Calculated properties

[r2SCAN+rVV10] SbPS4 in P-1, #2: nearest-neighbour bond length d(P–S) = 2.04 Å, nearest-neighbour bond length d(Sb–S) = 2.52 Å
[r2SCAN+rVV10] BaAgAuTe2 in Cmme, #67: nearest-neighbour bond length d(Au–Te) = 2.59 Å, nearest-neighbour bond length d(Ag–Te) = 2.95 Å, nearest-neighbour bond length d(Ba–Te) = 3.58 Å
[r2SCAN+rVV10] Sr2PdPtBi4 in Amm2: nearest-neighbour bond length d(Pd–Bi) = 2.68 Å, nearest-neighbour bond length d(Pt–Bi) = 2.69 Å, nearest-neighbour bond length d(Sr–Bi) = 3.53 Å
[r²SCAN] Cr2Pd4Cu3 in C2/m, #12: nearest-neighbour Cu–Cu distance = 2.58 Å, nearest-neighbour bond length d(Pd–Cu) = 2.61 Å, nearest-neighbour bond length d(Cr–Cu) = 2.65 Å, nearest-neighbour bond length d(Cr–Pd) = 2.65 Å
[r2SCAN+rVV10] Tl3MgCl5 in I4/mcm, #140: nearest-neighbour bond length d(Mg–Cl) = 2.33 Å, nearest-neighbour bond length d(Tl–Cl) = 3.10 Å
[r2SCAN+rVV10] CaLaY2Sb4 in P2/m, #10: nearest-neighbour bond length d(Y–Sb) = 3.10 Å, nearest-neighbour bond length d(Ca–Sb) = 3.21 Å, nearest-neighbour bond length d(La–Sb) = 3.22 Å
[r2SCAN+rVV10] RbAc5Te8 in I-4, #82: nearest-neighbour bond length d(Ac–Te) = 3.33 Å, nearest-neighbour bond length d(Rb–Te) = 3.49 Å
[r²SCAN] Zn3ScGaO6 in R3m, #160: nearest-neighbour bond length d(Ga–O) = 1.88 Å, nearest-neighbour bond length d(Zn–O) = 1.95 Å, nearest-neighbour bond length d(Sc–O) = 2.14 Å
[r²SCAN] Ba2CuSi in Amm2, #38: nearest-neighbour bond length d(Cu–Si) = 2.30 Å, nearest-neighbour bond length d(Ba–Cu) = 3.29 Å, nearest-neighbour bond length d(Ba–Si) = 3.29 Å
[r2SCAN+U] TlNiAu2O6 in C2/c, #15: nearest-neighbour bond length d(Ni–O) = 1.90 Å, nearest-neighbour bond length d(Au–O) = 1.96 Å, nearest-neighbour bond length d(Tl–O) = 2.25 Å
[r²SCAN] Ta4CoNi in P4/mcc, #124: nearest-neighbour Co–Co distance = 2.45 Å, nearest-neighbour Ni–Ni distance = 2.45 Å, nearest-neighbour bond length d(Ta–Co) = 2.59 Å
[r²SCAN] T2-V5SiB2: nearest-neighbour B–B distance = 1.88 Å, nearest-neighbour bond length d(V–B) = 2.22 Å, nearest-neighbour bond length d(V–Si) = 2.45 Å
[r²SCAN] HfZr2Ni3PdAs4 in Pm, #6: nearest-neighbour bond length d(Ni–As) = 2.35 Å, nearest-neighbour bond length d(Pd–As) = 2.52 Å, nearest-neighbour bond length d(Zr–As) = 2.62 Å, nearest-neighbour bond length d(Hf–As) = 2.77 Å
[r²SCAN] SrCd2Ga2 in I4/mmm, #139: nearest-neighbour Ga–Ga distance = 2.48 Å, nearest-neighbour bond length d(Cd–Ga) = 2.78 Å, nearest-neighbour bond length d(Sr–Ga) = 3.44 Å
[r²SCAN] CuMgScSe3 in P21/m, #11: nearest-neighbour bond length d(Cu–Se) = 2.40 Å, nearest-neighbour bond length d(Sc–Se) = 2.68 Å, nearest-neighbour bond length d(Mg–Se) = 2.80 Å
[r²SCAN] Sr4V2O4(Se2O5)(SeO3)4 in Fdd2, #43: nearest-neighbour bond length d(V–O) = 1.63 Å, nearest-neighbour bond length d(Se–O) = 1.67 Å, nearest-neighbour bond length d(Sr–O) = 2.48 Å
[r²SCAN] CaBi2(O2)(PO4)2 in Fdd2, #43: nearest-neighbour O–O distance = 1.45 Å, nearest-neighbour bond length d(P–O) = 1.53 Å, nearest-neighbour bond length d(Bi–O) = 2.22 Å, nearest-neighbour bond length d(Ca–O) = 2.30 Å
[r²SCAN] Cu3Au2 in Immm: nearest-neighbour Cu–Cu distance = 2.49 Å, nearest-neighbour bond length d(Cu–Au) = 2.66 Å
[r²SCAN] La5Ru2Pt2 in Cmce, #64: nearest-neighbour bond length d(La–Ru) = 2.93 Å, nearest-neighbour bond length d(La–Pt) = 3.05 Å
[r²SCAN] Y2Zn5Ga3 in P-4m2, #115: nearest-neighbour bond length d(Zn–Ga) = 2.39 Å, nearest-neighbour Zn–Zn distance = 2.48 Å, nearest-neighbour Ga–Ga distance = 2.56 Å, nearest-neighbour bond length d(Y–Ga) = 3.13 Å
[r²SCAN] La2Rh4GeP3 in P-4m2: nearest-neighbour bond length d(Rh–P) = 2.39 Å, nearest-neighbour bond length d(Rh–Ge) = 2.43 Å, nearest-neighbour bond length d(La–Ge) = 3.19 Å
[r²SCAN] Sc4PdAgZn2 in R-3m, #166: nearest-neighbour bond length d(Sc–Pd) = 2.82 Å, nearest-neighbour bond length d(Sc–Zn) = 2.86 Å, nearest-neighbour bond length d(Sc–Ag) = 2.92 Å
[r2SCAN+rVV10] PaIBr in C2/m, #12: nearest-neighbour bond length d(Pa–Br) = 2.95 Å, nearest-neighbour bond length d(Pa–I) = 3.15 Å
[r²SCAN] ScMn6In6 in Immm, #71: nearest-neighbour Mn–Mn distance = 2.77 Å, nearest-neighbour bond length d(Mn–In) = 2.80 Å, nearest-neighbour bond length d(Sc–In) = 3.05 Å